First-principles data

At the hybrid DFT (HSE06) level, interstitial Sn in Mg2SnS4 [Pnma] (remark: further charges may be stable) shows a (3+/4+) charge transition level above the VBM of 0.64 eV, a (3+/4+) charge transition level below the CBM of 2.60 eV, a (2+/3+) charge transition level above the VBM of 0.70 eV, a (2+/3+) charge transition level below the CBM of 2.54 eV, a (0/2+) charge transition level above the VBM of 2.01 eV and a (0/2+) charge transition level below the CBM of 1.24 eV.